Computed values

At the r²SCAN level, the (10-1) surface of MgCo2O4 (P2/m) (no spin) shows a surface energy per unit area of 1.6 J m-2. At the r²SCAN level, the (110) surface of MgCd2ZnO4 (Imma) shows a surface energy per unit area of 0.8 J m-2. According to r2SCAN+rVV10, the (011) surface of OsAlP (Aea2) (remark: may be polar) has a surface energy per unit area of 1.7 J m-2. According to r2SCAN+rVV10, ordered Mg0.375Cd0.625Sb(001) (P1) has a surface energy per unit area of 0.5 J m-2. According to r²SCAN, Co2Pt(010) (Cmcm) has a surface energy per unit area of 1.9 J m-2. At the r²SCAN level, SmAcBe2O5(20-1) (C2) shows a surface energy per unit area of 1.2 J m-2. At the r²SCAN level, D022 TiAl3(001) shows a surface energy per unit area of 1.9 J m-2. According to r²SCAN, Pt5Si3(20-1) (C2/m) has a surface energy per unit area of 1.3 J m-2.